Calculated properties

According to r2SCAN+rVV10, a (001)-oriented BaSrMgP2 surface (Cmc21, No. 36) (remark: may be polar) has a surface energy per unit area of 0.86 J m⁻².
According to r2SCAN+rVV10, a (105)-oriented BiSc3Te2 surface (Immm, No. 71) has a surface energy per unit area of 0.68 J m⁻².
At the r²SCAN level, a (20-21)-oriented CaMg2P2 surface (P-3m1, No. 164) shows a surface energy per unit area of 0.88 J m⁻².
According to r²SCAN, a (100)-oriented FeCo3 surface (Fm-3m, No. 225) has a surface energy per unit area of 2.68 J m⁻².
According to r²SCAN, a (100)-oriented calcium ferrite-type NaTi2O4 surface has a surface energy per unit area of 0.88 J m⁻².
At the r²SCAN level, the (100) surface of Tb3Au3Ga8 (Immm) shows a surface energy per unit area of 1.04 J m⁻².
According to r²SCAN, a (111)-oriented Li2MgSi surface (P-43m, No. 215) (remark: may be polar) has a surface energy per unit area of 0.76 J m⁻².
At the r²SCAN level, a (100)-oriented CaTi2SnO6 surface (Amm2, No. 38) shows a surface energy per unit area of 0.96 J m⁻².
At the r²SCAN level, the (10-14) surface of LiLaTe2 (R-3m) shows a surface energy per unit area of 0.32 J m⁻².
According to r²SCAN, a (001)-oriented Bi2MgMnO6 surface (P21/c, No. 14) (remark: may be polar) has a surface energy per unit area of 1.14 J m⁻².
At the r²SCAN level, a (001)-oriented Fe5B3 surface (I4/mcm, No. 140) shows a surface energy per unit area of 2.56 J m⁻².
According to r²SCAN, the (111) surface of Ti4MoRe5 (P4/mmm) has a surface energy per unit area of 3.23 J m⁻².
According to r2SCAN+rVV10, a (010)-oriented arsenopyrite-type OsAsS surface has a surface energy per unit area of 1.77 J m⁻².
At the r²SCAN level, a (51-2)-oriented LiCdGaS3 surface (Cm, No. 8) shows a surface energy per unit area of 0.52 J m⁻².
At the r²SCAN level, the (100) surface of BaCaGe (Pnma) shows a surface energy per unit area of 0.57 J m⁻².
According to r²SCAN, a (0001)-oriented SmAg2Zn3 surface (P6/mmm, No. 191) has a surface energy per unit area of 1.27 J m⁻².
According to r²SCAN, a (110)-oriented Lu2TiO5 surface (Cmcm, No. 63) has a surface energy per unit area of 0.80 J m⁻².
At the r²SCAN level, the (01-12) surface of Al3O3N (R-3m) (remark: may be polar) shows a surface energy per unit area of 1.98 J m⁻².
According to r²SCAN, a (010)-oriented Ca2La2MgTi3O12 surface (P1, No. 1) has a surface energy per unit area of 1.28 J m⁻².
At the r²SCAN level, a (010)-oriented RbMnO2 surface (P-1, No. 2) shows a surface energy per unit area of 0.32 J m⁻².
At the r²SCAN level, a (111)-oriented Cd2Zn surface (Fm-3m, No. 225) shows a surface energy per unit area of 0.65 J m⁻².
At the r²SCAN level, a (010)-oriented Cu6Sn5 surface (C2/c, No. 15) shows a surface energy per unit area of 0.85 J m⁻².
At the r²SCAN level, a (10-1)-oriented Sc6SbSe4 surface (C2/m, No. 12) shows a surface energy per unit area of 0.52 J m⁻².
At the r²SCAN level, a (21-31)-oriented Ta2Fe3Ge surface (R-3m, No. 166) shows a surface energy per unit area of 2.67 J m⁻².